Computed values

La2Rh3AuGa4 (P-4m2, no. 115); GGA-PBEsol; density of electronic states g(E) within roughly 0.4 eV on either side of the Fermi level: 0.715 states/eV per atom
MgPtAu6 (C2/m, no. 12); HSE06 hybrid DFT; density of electronic states g(E) within roughly 0.4 eV on either side of the Fermi level: 0.262 states/eV per atom
Nb5Au2 (I4/mmm, no. 139), neutral Nb monovacancy (V_Nb) (next to 14 Nb), 35-atom cell; GGA-PBEsol; density of electronic states g(E) within roughly 0.4 eV on either side of the Fermi level: 0.955 states/eV per atom
Ti8C4NO3 (R-3m, no. 166), neutral Ti monovacancy (V_Ti) (next to 3 C, 1 N and 2 O), 32-atom cell; r2SCAN meta-GGA; density of electronic states g(E) within roughly 0.4 eV on either side of the Fermi level: 0.333 states/eV per atom
SrNi4Ga2 (I4/mcm, no. 140); r²SCAN+rVV10; density of electronic states g(E) within roughly 0.4 eV on either side of the Fermi level: 0.772 states/eV per atom
FeNi7 (P4/mmm, no. 123), neutral Ni monovacancy (V_Ni) (site 2 of 3), 32-atom cell; r2SCAN meta-GGA; density of electronic states g(E) within roughly 0.4 eV on either side of the Fermi level: 0.926 states/eV per atom; electron spin polarization in an energy window around EF: -69.07 %; total magnetization of the cell: 31.41 μ_B; max. atomic spin moment ms: 3.192 μ_B
U3Ga5 (Cmmm, no. 65), Ge substitutional on Ga (Ge_Ga) (site 2 of 3), 20% Ge; GGA-PBEsol; density of electronic states g(E) within roughly 0.4 eV on either side of the Fermi level: 1.557 states/eV per atom
TaMoFe4 (F-43m, no. 216), W substitutional on Mo (W_Mo), 1 in 4; GGA-PBEsol; density of electronic states g(E) within roughly 0.4 eV on either side of the Fermi level: 1.388 states/eV per atom; electron spin polarization in an energy window around EF: 2.70 %; total magnetization of the cell: 15.18 μ_B; max. atomic spin moment ms: 1.051 μ_B
YScIr (P31m, no. 157), Zr substitutional on Y (Zr_Y), 1 in 9; r²SCAN+SOC; density of electronic states g(E) within roughly 0.4 eV on either side of the Fermi level: 0.899 states/eV per atom
FeSi-type PdAl; optB88-vdW; density of electronic states g(E) within roughly 0.4 eV on either side of the Fermi level: 0.273 states/eV per atom
K3ZnF6 (P-1); MS1; density of electronic states g(E) within roughly 0.4 eV on either side of the Fermi level: 0.590 states/eV per atom
RuCoCu2 (P4/mmm, no. 123); GGA-PBEsol; density of electronic states g(E) within roughly 0.4 eV on either side of the Fermi level: 1.176 states/eV per atom; electron spin polarization in an energy window around EF: -34.32 %; max. atomic spin moment ms: 1.729 μ_B
FeNi3B2 (C2), Zn substituting for Ni (next to 4 B, 4 Fe and 7 Ni), 8.33% Zn; r2SCAN meta-GGA; density of electronic states g(E) within roughly 0.4 eV on either side of the Fermi level: 0.515 states/eV per atom; electron spin polarization in an energy window around EF: -31.85 %; total magnetization of the cell: 10.99 μ_B; max. atomic spin moment ms: 2.634 μ_B
diplatinum silicide (Pt2Si) (I4/mmm, no. 139), Sb substitutional on Pt (Sb_Pt), 12.5% Sb; r2SCAN meta-GGA; density of electronic states g(E) within roughly 0.4 eV on either side of the Fermi level: 0.388 states/eV per atom
Au6Zn8Sn (R-3, no. 148); BEEF-vdW; density of electronic states g(E) within roughly 0.4 eV on either side of the Fermi level: 0.258 states/eV per atom
ordered NbSe0.75S1.25 (Cm, no. 8); rVV10; density of electronic states g(E) within roughly 0.4 eV on either side of the Fermi level: 0.565 states/eV per atom; formation energy referenced to the P-3m1 phases of NbSe2 and NbS2: -0.134 meV/atom
titanium monosulfide (TiS) (P-6m2, no. 187); HSE06 hybrid DFT; density of electronic states g(E) within roughly 0.4 eV on either side of the Fermi level: 0.133 states/eV per atom
TaW3N4 (Pmm2, no. 25); HSE06 hybrid DFT; density of electronic states g(E) within roughly 0.4 eV on either side of the Fermi level: 0.361 states/eV per atom
BaLaCuO4 (I4mm, no. 107), Cd substitutional on Cu (Cd_Cu), 1 in 5; HSE06 hybrid DFT (remark: doubtful: the average over energy may be far from the value at the Fermi level itself, and can even change the other way); density of electronic states g(E) within roughly 0.4 eV on either side of the Fermi level: 0.166 states/eV per atom
TiNb2Ru6Al3 (I4/mmm, no. 139); HSE06 hybrid DFT; density of electronic states g(E) within roughly 0.4 eV on either side of the Fermi level: 0.373 states/eV per atom
Al4Nb3C6 (R-3m, no. 166), neutral Al on the Nb site (Al_Nb) (site 1 of 2), 52-atom cell; r²SCAN+SOC; density of electronic states g(E) within roughly 0.4 eV on either side of the Fermi level: 0.218 states/eV per atom
YTaNbGe2 (F222, no. 22); DFT-LDA; density of electronic states g(E) within roughly 0.4 eV on either side of the Fermi level: 0.331 states/eV per atom
NbPd9Ag2 (P4/mmm, no. 123); r²SCAN+SOC; density of electronic states g(E) within roughly 0.4 eV on either side of the Fermi level: 0.755 states/eV per atom
Li3SrNb4O12 (Im-3, no. 204); HSE06 hybrid DFT; density of electronic states g(E) within roughly 0.4 eV on either side of the Fermi level: 0.128 states/eV per atom
Ni2Sn (P6_3/mmc, no. 194), Al substitutional on Ni (Al_Ni) (11-fold site), 1 in 24; r²SCAN+rVV10; density of electronic states g(E) within roughly 0.4 eV on either side of the Fermi level: 0.541 states/eV per atom
MgCoGe (P4/nmm, no. 129); GGA-PBEsol; density of electronic states g(E) within roughly 0.4 eV on either side of the Fermi level: 0.602 states/eV per atom
In2Al2N3P (Pm, no. 6), neutral N monovacancy (V_N) (site 1 of 3), 32-atom cell; HSE06 hybrid DFT; density of electronic states g(E) within roughly 0.4 eV on either side of the Fermi level: 0.091 states/eV per atom
Ca3Ag4Al7 (P-1, no. 2), neutral Al monovacancy (V_Al) (10-fold site), 28-atom cell; r²SCAN+rVV10; density of electronic states g(E) within roughly 0.4 eV on either side of the Fermi level: 0.386 states/eV per atom
Y6VO12 (R-3, no. 148), neutral Y monovacancy (v_Y), 38-atom cell; r2SCAN meta-GGA (remark: doubtful); density of electronic states g(E) within roughly 0.4 eV on either side of the Fermi level: 0.129 states/eV per atom; total magnetization of the cell: 5 μ_B; max. atomic spin moment ms: 0.724 μ_B
CaLaN4 (C2, no. 5), neutral La on the Ca site (La_Ca), 24-atom cell; DFT-LDA; density of electronic states g(E) within roughly 0.4 eV on either side of the Fermi level: 0.438 states/eV per atom
MgNi2P2 (I4/mmm, no. 139), Fe substitutional on Ni (Fe_Ni), 1 in 10; MS-PBEl; density of electronic states g(E) within roughly 0.4 eV on either side of the Fermi level: 0.441 states/eV per atom
Ta2Se (P4/nmm, no. 129), Mg substitutional on Ta (Mg_Ta) (13-fold site), 1 in 16; rVV10; density of electronic states g(E) within roughly 0.4 eV on either side of the Fermi level: 0.467 states/eV per atom